Simulation summary

* As2Se3 in C2/m, no. 12, interstitial Pd (Pd_i): DFT-HSE06 shortest Pd–As bond length, q = +2 2.42 Å, shortest Pd–As bond length, q = 0 2.41 Å